Simulation summary

HfO2 (Pca21), Sc on Hf's site next to Si on Hf's site, charge -2, spin 1/2, about C1 symmetry, nucleus: O with 1 Si at 1.68 Å and 2 Hf at 2.17 to 2.22 Å, 1.68 Å from the atom with the most spin
functional: PBEsol on HSE06 geometries
remark: the electron may be partly the host's own
a_iso(¹⁷O): -65.9 MHz
¹⁷O anisotropic HFCC A_aniso (A∥ = A_iso + 2A_aniso): -10.0 MHz
integrated spin magnetization in the atom's Voronoi volume: 0.066 electrons